First-principles data

[DFT-r2SCAN] IrY2Ge [No. 11]: reflectance at a wavelength of 450 nm = 43 %, reflectance at a wavelength of 550 nm = 47 %, reflectance at a wavelength of 633 nm = 51 %, reflectance at a wavelength of 650 nm = 51 %
[DFT-r2SCAN] Ag2Se [Fm-3m]: reflectance at a wavelength of 450 nm = 23 %, reflectance at a wavelength of 550 nm = 26 %, reflectance at a wavelength of 633 nm = 30 %, reflectance at a wavelength of 650 nm = 31 %
[DFT-r2SCAN] AlAuSc [No. 189]: reflectance at a wavelength of 450 nm = 50 %, reflectance at a wavelength of 550 nm = 53 %, reflectance at a wavelength of 633 nm = 54 %, reflectance at a wavelength of 650 nm = 55 %
[DFT-r2SCAN] Ga2InZr2 [No. 127]: reflectance at a wavelength of 450 nm = 52 %, reflectance at a wavelength of 550 nm = 49 %, reflectance at a wavelength of 633 nm = 50 %, reflectance at a wavelength of 650 nm = 51 %
[DFT-r2SCAN] Mo3V13 [No. 38]: reflectance at a wavelength of 450 nm = 53 %, reflectance at a wavelength of 550 nm = 57 %, reflectance at a wavelength of 633 nm = 58 %, reflectance at a wavelength of 650 nm = 59 %
[DFT-r2SCAN] La2Ag3ZnAl4 [P-4m2]: reflectance at a wavelength of 450 nm = 52 %, reflectance at a wavelength of 550 nm = 54 %, reflectance at a wavelength of 633 nm = 52 %, reflectance at a wavelength of 650 nm = 51 %
[r²SCAN+rVV10] Ca2La4Bi3N2 [I4/mmm]: reflectance at a wavelength of 450 nm = 40 %, reflectance at a wavelength of 550 nm = 34 %, reflectance at a wavelength of 633 nm = 34 %, reflectance at a wavelength of 650 nm = 33 %
[DFT-r2SCAN] TaCrPt6 [P4/mmm]: reflectance at a wavelength of 450 nm = 59 %, reflectance at a wavelength of 550 nm = 56 %, reflectance at a wavelength of 633 nm = 60 %, reflectance at a wavelength of 650 nm = 60 %
[DFT-r2SCAN] Y5Ir2Ag [I4/mcm]: reflectance at a wavelength of 450 nm = 52 %, reflectance at a wavelength of 550 nm = 55 %, reflectance at a wavelength of 633 nm = 58 %, reflectance at a wavelength of 650 nm = 59 %
[DFT-r2SCAN] SnZr2Mg [No. 123]: reflectance at a wavelength of 450 nm = 48 %, reflectance at a wavelength of 550 nm = 47 %, reflectance at a wavelength of 633 nm = 47 %, reflectance at a wavelength of 650 nm = 47 %
[DFT-r2SCAN] ζ-Fe2N-type tungsten hemicarbide: reflectance at a wavelength of 450 nm = 52 %, reflectance at a wavelength of 550 nm = 50 %, reflectance at a wavelength of 633 nm = 56 %, reflectance at a wavelength of 650 nm = 58 %
[DFT-r2SCAN] CrZrP [No. 139]: reflectance at a wavelength of 450 nm = 48 %, reflectance at a wavelength of 550 nm = 53 %, reflectance at a wavelength of 633 nm = 56 %, reflectance at a wavelength of 650 nm = 55 %
[DFT-r2SCAN] Rh4FeY2B4 [No. 69]: reflectance at a wavelength of 450 nm = 49 %, reflectance at a wavelength of 550 nm = 56 %, reflectance at a wavelength of 633 nm = 54 %, reflectance at a wavelength of 650 nm = 54 %
[DFT-r2SCAN] CrFe2Pt [I4/mmm]: reflectance at a wavelength of 450 nm = 57 %, reflectance at a wavelength of 550 nm = 57 %, reflectance at a wavelength of 633 nm = 58 %, reflectance at a wavelength of 650 nm = 58 %
[DFT-r2SCAN] ZnCuTa2 [No. 99]: reflectance at a wavelength of 450 nm = 51 %, reflectance at a wavelength of 550 nm = 54 %, reflectance at a wavelength of 633 nm = 56 %, reflectance at a wavelength of 650 nm = 57 %
[DFT-r2SCAN] GaRh6Ti [No. 123]: reflectance at a wavelength of 450 nm = 67 %, reflectance at a wavelength of 550 nm = 67 %, reflectance at a wavelength of 633 nm = 67 %, reflectance at a wavelength of 650 nm = 67 %